{"formula": "amorphous InGaZnO4 (cooled at 270 K/ps)", "case": "O atom (bonded to 1 Ga and 3 Zn; 3.23 Å from the defect) at interstitial H (charge -1; as a hydroxyl; nearest metals Ga at 2.5 Å, Ga at 2.6 Å, Zn at 2.6 Å, Ga at 2.8 Å and Zn at 2.9 Å)", "xc": "HSE06 on r2SCAN geometries", "remark": "such values missed their lab check; a learned potential made the glass; it may ionize in a larger cell; metals trap two of the electrons, and in HSE06 such forms are almost never as stable as charge +1", "quadrupole coupling C_Q of ¹⁷O [MHz]": 3.32}